First-principles data

A (100) slab of tetragonal MgMnSi [P4/nmm] (film 7.6 angstroms in thickness) was studied in hybrid DFT (HSE06) (remark: doubtful: it includes the strain energy of another functional's geometry), where its surface energy equals 1.20 J/m².
Within DFT (r2SCAN), a (100) slab of tetragonal Mg4RhCu [I422] (film 12.6 angstroms in thickness) is found to have a surface energy of 1.38 J/m².
Within TM, the (311) surface of L12 FePd3 [Pm-3m] (6.9 Å film) (remark: doubtful: it includes the strain energy of another functional's geometry) is found to have a surface energy of 2.26 J/m².
Within DFT (r2SCAN), a (110) slab of tetragonal AuCu2 [I4/mmm] (film 4.3 angstroms in thickness) is found to have a surface energy of 1.21 J/m².
Within DFT (LDA), a (110) slab of tetragonal NiAl5 [P4/mmm] (film 5.9 angstroms in thickness) (remark: doubtful: it includes the strain energy of another functional's geometry) is found to have a surface energy of 1.47 J/m².
A (001) slab of monoclinic Lu5Ir2 [C2/c] (film 3.5 angstroms in thickness) was studied in hybrid DFT (HSE06) (remark: doubtful: it includes the strain energy of another functional's geometry), where its surface energy equals 1.18 J/m².
A (10-10) slab of trigonal Pb5CdS6 [P-3m1] (film 10.7 angstroms in thickness) was studied in DFT (r2SCAN), where its surface energy equals 0.43 J/m².
A (001) slab of tetragonal BaPt4In6 [I-42m] (film 5.0 angstroms in thickness) was studied in PET-OMat-S (machine-learned potential), where its surface energy equals 0.77 J/m².